compound, symmetry, system, functional, result
MgAu2Gd, "Fm-3m, No. 225", on the lattice of GdAu2Li, PBEsol, Debye temperature derived from elastic moduli 157.7 K
MoCrSb4, Cm, -1.2% biaxial strain in the (001) plane, HISS, computed band-gap energy 0.00 eV